DFT results

Calculations on Y substituting for Ta (site 1 of 2) in 6R-TaSe2 (R3m) (1 in 8) with DFT (LDA) (remark: doubtful: the cells may differ in a second way, such as a distortion that only some of them made, so their differences needn't come from the stated change) yield a density of states within about 0.4 eV of the Fermi energy of 0.469 states/eV per atom. With vdW-DF2, we obtain for the (110) surface plane of CuCo2Nb (#225) (t_film = 4.1 Å) an E_vac − EF of 4.2 eV. Calculations on the (001) surface plane of Zn2IrMg2 (#15) (t_film = 9.9 Å) with hybrid DFT (HSE06) yield an E_vac − EF of 3.9 eV. Calculations on Re_{Zn} in sphalerite (zinc(II) sulfide) (12.5% Re-doped) with DFT (r2SCAN) yield a total spin moment ms of the cell of 1 Bohr magnetons and a maximum local spin moment of 0.626 Bohr magnetons. Calculations on SnFeLa2O6 (#148) with DFT (r2SCAN) (remark: not the ground state) yield an average volume per atom of 13 Å³/atom. With DFT (LDA), we obtain for Sn_{Ge} in Ni3TiGe2 (#194) (1 out of 12) (remark: doubtful: it includes the strain energy of another functional's geometry) a ΔE_sub of 0.7 eV. With DFT-PBEsol, we obtain for Ca3Cu2O5 (Immm) a K0 of 127 GPa. Calculations on V_{Al}[0] (next to 5 Al, 8 Fe and 1 Ta) in Al3Fe4Ta (#123) (cell size N_atoms = 32) with DFT-PBEsol (remark: doubtful) yield a maximum local spin moment of 1.811 Bohr magnetons. Calculations on V_{In}[0] (4-fold site) in In2PdPtBa (#129) (cell size N_atoms = 30) with DFT (r2SCAN) yield an average outward breathing displacement of the defect's nearest neighbours of 0.141 Å and a largest displacement of a host atom of 0.149 Å. With DFT-PBEsol, we obtain for a neutral Zn vacancy in SnZnGe2O6 (R3) (40-atom cell) a density of states within about 0.4 eV of the Fermi energy of 0.122 states/eV per atom. With HISS+SOC, we obtain for a thin film exposing the (11-20) face of magnesium cyanamide (MgCN2) (~8 Å thick, outermost Mg replaced by Cd) an ionization energy of 6.0 eV. With MACE-MPA-0 (machine-learned potential), we obtain for PtSbSe (#31) (remark: without LO-TO splitting) a highest phonon wavenumber at q = 0 (without LO–TO splitting) of 191 cm⁻¹. With hybrid DFT (HSE06), we obtain for a thin film exposing the (110) face of CrTa3 (thickness t ≈ 9 Å) an E_vac − EF of 4.8 eV. Calculations on LaSr2F8 (#71) with r2SCAN+SOC (remark: doubtful: it includes the strain energy of another functional's geometry) yield a formation energy per atom of -3.9 eV atom⁻¹. Calculations on Au_{i}[0] in AuPt3La4 (#25) (cell size N_atoms = 32) with r2SCAN+SOC yield a density of states within about 0.4 eV of the Fermi energy of 0.672 states/eV per atom. Calculations on W substituting for Co in D019 MoCo3 (P63/mmc) (1 in 18) with DFT-PBEsol yield a ΔE_sub of 1.2 eV.